Computed values

r2SCAN predicts that YSc2Mg3 (space group #123) has a cell volume per atom of 24.8 Å3/atom.
HSE06 predicts that FeCl2·2H2O (space group #12) has a calculated minimum direct band gap of 3.92 eV.